First-principles data

crystal  system  functional  remark  result
one F atom on free-standing graphene with a divacancy whose 4 rim atoms are replaced by N  where it lands  rev-vdW-DF2 on r2SCAN+rVV10 geometries  the spin state depends on the k-mesh  total spin magnetic moment 0.90 μB
Hf on Si's site near the interface of monoclinic HfO2(001) on amorphous SiO2  1.6 Å into the amorphous SiO2 from interface 2, at a site bonded to 4 O  HSE06  one site in one model  total spin moment in charge state 0 0.00 μB; Hf–O bond length, the shortest bond of the Hf atom, in charge state 0 1.901 Å; q_IAO(Hf), charge state 0 1.59 e
an O vacancy with added 2 H near the interface of SiO2 on the polar faces of 4H-SiC  5.0 Å into the amorphous SiO2 from interface 1, the Si face, (0001), of 4H-SiC against SiO2  HSE06  one site in one model; the passivant doesn't stay bonded at the defect  total spin moment in charge state +4 0.00 μB
N vacancy near the interface of pseudomorphic Al0.5Ga0.5N on GaN(0001)  4.2 Å into the GaN from interface 1, the Ga face, (0001), of GaN against Al0.5Ga0.5N, at a site bonded to 4 Ga  HSE06  one site in one model  total spin moment in charge state +3 0.00 μB; shortest Ga–Ga internuclear distance across the vacancy with defect charge q = +3 3.88 Å